Crystal, Symmetry, Case, Method, Result
HfSnS4, Cmmm, +0.75% uniaxial deformation along [100], DFT (PBEsol), cell parameter a 8.520 Å; lattice parameter b 8.602 Å; cell length c 3.711 Å; mass per unit volume 5.194 g cm⁻³; avg. NN distance r_NN 2.502 Å; shortest bond length from S to its first coordination sphere 2.493 Å
V6CN5, P2/m, -, DFT (r2SCAN), cell parameter a 5.036 Å; lattice parameter b 2.903 Å; cell length c 7.147 Å; mass per unit volume 6.162 g cm⁻³; avg. NN distance r_NN 2.033 Å; lattice parameter β (conventional cell) 90.08 °